Calculated properties

Calculations on ytterbium cobalt oxide (YbCoO$_{3}$) [#62] with r2SCAN yield a ρ of 9.27 g/cm3, an E$_{compound}$ − E$_{competing}$ phases of 14 meV per atom and an atomization energy per atom of 5.44 eV/atom.

With r2SCAN, we obtain for Fe$_{2}$MnAl intermetallic [#139] a volume of 12.7 Å3/atom.

With DD-r2SCANH with spin-orbit coupling, we obtain for La2MgO2Se2 [P42/nmc] a calculated band-gap energy of 4.12 eV.

With r2SCAN, we obtain for grattarolaite (Fe$_{3}$O$_{7}$P) [#160] a magnetization M of 0.00 μB per atom.

Calculations on ZrMn$_{7}$Li$_{16}$Te$_{8}$O$_{48}$ [#146] with a learned potential, harmonic, on a structure that the potential relaxed and DFT didn't yield a MLIP-predicted lowest ω$_{opt}$(Γ) (< 0 if imaginary) of 122 cm-1, a highest Γ-point phonon frequency without LO-TO splitting (machine-learning potential) of 911 cm-1, a minimum phonon frequency over cell-doubling q-points with a machine-learned interatomic potential (negative values denote imaginary frequencies) of 87 cm-1, a MLIP minimum phonon frequency ω$_{min}$ (negative if imaginary, otherwise 0) of 0 cm-1, a maximum phonon frequency (machine-learning potential) of 911 cm-1 and an average vibrational frequency calculated with a machine-learned force field of 421 cm-1.

With r2SCAN, we obtain for cubic AuCu4Tb [F-43m] (remark: 4f moments left out) a magnetization M of 0.00 μB per atom.

Calculations on the (102) surface of Zn3BeSe4 [I-42m] with r2SCAN+rVV10 yield an ionisation energy of 6.04 eV.

Calculations on Sc$_{2}$SbSe(101) surface [#59] with r2SCAN+rVV10 yield a surface formation energy of 1.03 J/m2.

Calculations on RbDyMgSe3 [Cmcm] with r2SCAN (remark: 4f moments left out) yield a magnetization M of 0.00 μB per atom.

Calculations on titanium tungsten oxide (TiW$_{2}$O$_{8}$) [#15] with G0W0 from r2SCAN, before the exciton yield a calculated E$_{g}$ (G0W0, no excitonic correction) of 4.15 eV.

Calculations on Sc$_{6}$CN$_{2}$(100) surface [#12] with the study of a molecule's splitting in DFT (r2SCAN, on a path from the gas that only a learned potential relaxed) (remark: on (100)) yield a r2SCAN H$_{2}$(g) dissociative chemisorption barrier of 0 eV.

With the study of doping limits (r2SCAN+rVV10, against HSE06's band edges), we obtain for magnesium indium selenide (MgIn$_{2}$Se$_{4}$) [#166] a CBM energy minus n-type Fermi-level pinning energy of -0.39 eV and an E$_{F}$ − E$_{V}$ at the p-type doping limit of 0.88 eV.

With r2SCAN, we obtain for GdNi$_{2}$Sn intermetallic [#225] a volume of 17.0 Å3/atom.

Calculations on Hf$_{2}$AsP(0001) surface [#194] with r2SCAN yield a NH$_{3}$ adsorption energy ΔE$_{ads}$ in the molecular state from r2SCAN of -1.38 eV.

With r2SCAN+U, we obtain for calcium mercury cobalt oxide (Ca$_{3}$HgCo$_{16}$O$_{32}$) [#1] a bulk elastic modulus of 104 GPa.

With the study of a defect (r2SCAN, against HSE06's band edges), we obtain for N substituting for O (N$_{\mathrm{O}}$) in SiO$_{2}$ [#8] an E$_{f}$(defect) at E$_{F}$ = (E$_{V}$ + E$_{C}$)/2 for the most favorable chemical potentials of 2.54 eV.